First-principles data

According to ωB97M-V/C-PCM//B3LYP-D4 with no outer waters and a literature proton hydration energy, the aqueous equilibrium [La(HO2)(H2O)7]²⁺ ⇌ [La(HO2)(OH)(H2O)6]⁺ + H⁺ (ligand, in any protonation state: peroxide) (remark: the same calculation in ωB97M-V/SMD missed its lab check) has an acid dissociation constant (pKa) at 25 °C of 9.5. According to r²SCAN+rVV10, individual Al atom on a free-standing 1H-WSe2 membrane with a defect cut from its upper face by removing one W and three Se atoms bonded to it (relaxed adsorption configuration, approached from below) (remark: this method missed its lab check) has an out-of-plane position relative to the sheet center plane of -1.16 angstrom. According to r²SCAN+rVV10, a slab of Pca2_1 HfO2(111) in contact on both sides with the (111) surface of short-circuited aluminum electrodes (6 cation planes thick, fcc Al strained to fit the film, abrupt single-domain model, polarization counted from cubic fluorite, planes counted from the interface that the polarization points away from) (remark: not checked against measurements) has a layer-averaged cation Bader charge (cation layer 1) of 2.59 e, a layer-averaged cation Bader charge (cation layer 2) of 2.66 e, a layer-averaged cation Bader charge (cation layer 3) of 2.66 e, a layer-averaged cation Bader charge (cation layer 4) of 2.66 e, a layer-averaged cation Bader charge (cation layer 5) of 2.66 e and a layer-averaged cation Bader charge (cation layer 6) of 2.49 e. According to r²SCAN-D4//ωB97X-D3(BJ), the gas-phase dissociative ionization e⁻ + Hf(CH2Ph)Cl3 → Hf(CH2Ph)Cl2⁺ (rearranged) + Cl + 2 e⁻ (remark: not checked against measurements) has a thermochemical threshold at 0 K of 10.80 eV. At the HISS level, a near-interface O vacancy in a-Al2O3/β-Ga2O3(-201) (at a depth of 5.4 Å in amorphous Al2O3 from interface 2, 3-fold coordinated by Al) (remark: one site in one model; shallow levels aren't counted; a lower structure may be missing) shows a stable charge with the Fermi level at the VBM of β-Ga2O3 of 2 e and a stable charge with the Fermi level at the CBM of β-Ga2O3 of 0.00 e. According to RPBE//rev-vdW-DF2, CH3C(C)CH adsorbed on the Ir (111) facet (remark: the same calculation in rev-vdW-DF2 missed its lab check) has a formation energy ΔE_f with respect to gaseous CH4 and H2 of 4.61 eV. At the ωB97M-V//ωB97X-D3(BJ) level, dissociative electron attachment to gas-phase IrF2Cl2 yielding Cl⁻ and IrF2Cl (remark: not checked against measurements) shows a thermochemical threshold at 0 K of -1.18 eV. At the ωB97M-V//ωB97X-D3(BJ) level, the gas-phase ion-pair formation e⁻ + CoCl2(tmeda) → CoCl2⁻ + tmeda⁺ + e⁻ (tmeda: tetramethylethylenediamine) (remark: not checked against measurements) shows a thermochemical threshold at 0 K of 6.93 eV.